Computed values

| formula | symmetry | system | functional | result |
|---|---|---|---|---|
| MoN | Pnma | -2.4% uniaxial strain along [001], other dimensions held | DFT (r2SCAN) | mean distance to the nearest neighbour 2.141 Å; shortest distance from Mo to its first shell of neighbours 2.141 Å; longest distance from Mo to its first shell of neighbours 2.195 Å |
| HfZrSi2O8 | #6 | lattice fixed to that of HfZrTi2O8 | DFT (r2SCAN) | mean distance to the nearest neighbour 1.819 Å; mean distance from the Si site to its 5 nearest neighbours 1.826 Å |
| Co2WGe3 | #115 | lattice fixed to that of Co2WSi3 | DFT (r2SCAN) | mean distance to the nearest neighbour 2.348 Å; mean distance from the Ge site to its 4 nearest neighbours 2.361 Å |
| P4Te3S3 | Cm | on the lattice of As4Te3S3 | rev-vdW-DF2 | mean distance to the nearest neighbour 2.347 Å; mean distance from the P site to its first shell of neighbours 2.533 Å |
| NpCu4Al8 | #139 | (001) biaxial strain, ε∥ = +4.5%, ε⊥ = 0 | DFT-PBEsol | mean distance to the nearest neighbour 2.676 Å; shortest distance from Np to its first shell of neighbours 3.160 Å; longest distance from Np to its first shell of neighbours 3.467 Å |
| V3Mo3Ge2 | #25 | lattice fixed to that of V3Cr3Ge2 | DFT (r2SCAN) | mean distance to the nearest neighbour 2.370 Å; mean distance from the Mo site to its 14 nearest neighbours 2.692 Å |
| Zr3GeO8 | #121 | strained +2.4% in shear between [001] and [110] | hybrid DFT (HSE06) | mean distance to the nearest neighbour 1.936 Å; shortest distance from Ge to its first shell of neighbours 1.770 Å; longest distance from Ge to its first shell of neighbours 1.772 Å |
| C2N2Te3 | Pnma | +3.6% biaxial strain in the (100) plane, other dimensions held | r2SCAN+D3(BJ) | mean distance to the nearest neighbour 1.644 Å; shortest distance from Te to its first shell of neighbours 2.061 Å; longest distance from Te to its first shell of neighbours 2.735 Å |